According to PBE, HfZrO4 (space group P-4m2) (remark: doubtful) has a wavenumber of the lowest-lying optical phonon at the Brillouin zone centre (negative if imaginary) of 67.20 cm⁻¹. At the CHGNet 0.3.0+D3(BJ) (machine-learned potential) level, antiperovskite Ca3SnO (space group Pm-3m) (+2.25% uniaxial strain along [001], other dimensions held) shows a wavenumber of the lowest-lying optical phonon at the Brillouin zone centre (negative if imaginary) of -167.8 cm⁻¹. At the r2SCAN level, In2AlAsSb2 (space group P3m1) (+3% biaxial strain in the (0001) plane, other dimensions held) shows a wavenumber of the lowest-lying optical phonon at the Brillouin zone centre (negative if imaginary) of 39.23 cm⁻¹. According to WC, CuPt-ordered InGaP2 (space group R3m) has a wavenumber of the lowest-lying optical phonon at the Brillouin zone centre (negative if imaginary) of 60.66 cm⁻¹. According to MACE-MPA-0 (machine-learned potential), orthorhombic W2MoSi6 (space group C222) ((100) biaxial strain, ε = +0.8%) has a wavenumber of the lowest-lying optical phonon at the Brillouin zone centre (negative if imaginary) of 121.8 cm⁻¹. According to revPBE+D3, hexagonal lanthanum iodide (space group P63/m) has a wavenumber of the lowest-lying optical phonon at the Brillouin zone centre (negative if imaginary) of 54.57 cm⁻¹. According to GFN1-xTB (tight binding), monoclinic Sn5Ge4Si (space group Cm) has a wavenumber of the lowest-lying optical phonon at the Brillouin zone centre (negative if imaginary) of 16.86 cm⁻¹. According to SevenNet-0 (machine-learned potential), rhombohedral PbB2SnO6 (space group R-3) has a wavenumber of the lowest-lying optical phonon at the Brillouin zone centre (negative if imaginary) of 76.09 cm⁻¹. At the LDA level, orthorhombic Hg4SSe2Te (space group Amm2) shows a wavenumber of the lowest-lying optical phonon at the Brillouin zone centre (negative if imaginary) of 10.81 cm⁻¹. At the SevenNet-l3i5 (machine-learned potential) level, cubic Pr3CdC (space group Pm-3m) shows a wavenumber of the lowest-lying optical phonon at the Brillouin zone centre (negative if imaginary) of 56.13 cm⁻¹. According to LDA, cubic Ba2ZrSnO6 (space group Fm-3m) has a wavenumber of the lowest-lying optical phonon at the Brillouin zone centre (negative if imaginary) of 64.01 cm⁻¹, an orientationally averaged electronic relative permittivity ε_r,∞ of 4.619, a mean long-wavelength refractive index of 2.149 and an extraordinary minus ordinary refractive index of 0.000. At the PBEsol level, trigonal lanthanum yttrium oxide (space group P3m1) (uniaxially strained by -0.75% along [0001]) shows a wavenumber of the lowest-lying optical phonon at the Brillouin zone centre (negative if imaginary) of 120.8 cm⁻¹. According to SevenNet-0+D3(BJ) (machine-learned potential), monoclinic La4LiGaO8 (space group C2/m) has a wavenumber of the lowest-lying optical phonon at the Brillouin zone centre (negative if imaginary) of 29.81 cm⁻¹. According to PET-OMat-S (machine-learned potential), orthorhombic Co2PtRh (space group Cmmm) has a wavenumber of the lowest-lying optical phonon at the Brillouin zone centre (negative if imaginary) of 18.36 cm⁻¹. At the GFN1-xTB (tight binding) level, germanium-III (uniaxially strained by -1.2% along [110]) shows a wavenumber of the lowest-lying optical phonon at the Brillouin zone centre (negative if imaginary) of 52.18 cm⁻¹. At the LDA level, hexagonal Na2Pt (space group P63/mmc) ((10-10) biaxial strain, ε = +0.5%) shows a wavenumber of the lowest-lying optical phonon at the Brillouin zone centre (negative if imaginary) of -52.06 cm⁻¹.